compound, case, functional, remark, result
gas-phase reaction GaCpCl2 → GaCl2 + Cp, -, ωB97M(2)//PBE0-D3(BJ), not checked against measurements, bond dissociation enthalpy at 298 K 267.5 kJ/mol
gas-phase reaction Ag(mmp) → Ag + mmp, mmp: 1-methoxy-2-methyl-2-propoxo, PBE0-D3(BJ), not checked against measurements, bond dissociation enthalpy at 298 K 182.0 kJ/mol; reaction entropy at 298 K and 1 bar 130 J/(mol K)
gas-phase reaction ScCl2(OEt) → ScCl2 + OEt, -, PBE0-D3(BJ), not checked against measurements, bond dissociation enthalpy at 298 K 468.1 kJ/mol; reaction entropy at 298 K and 1 bar 164 J/(mol K)
gas-phase reaction CoF2 → CoF + F, -, CCSD(T)//PBE0-D3(BJ), the program warned about an electronic state; a large T1 diagnostic, bond dissociation enthalpy at 298 K 533.8 kJ/mol
gas-phase reaction TaCl3(OH)2 → TaCl3(OH) + OH, -, r2SCAN-D4//PBE0-D3(BJ), not checked against measurements, bond dissociation enthalpy at 298 K 437.9 kJ/mol
the gas-phase reaction BHMe2 → BMe2 + H, -, CCSD(T)//PBE0-D3(BJ), not checked against measurements, bond dissociation enthalpy at 298 K 433.7 kJ/mol
gas-phase reaction AlH2(SiMe3) → AlH2 + SiMe3, -, r2SCAN-D4//PBE0-D3(BJ), not checked against measurements, bond dissociation enthalpy at 298 K 261.3 kJ/mol
gas-phase reaction Zr(iPr)Cl3 → ZrCl3 + iPr, -, CCSD(T)//PBE0-D3(BJ), not checked against measurements, bond dissociation enthalpy at 298 K 265.5 kJ/mol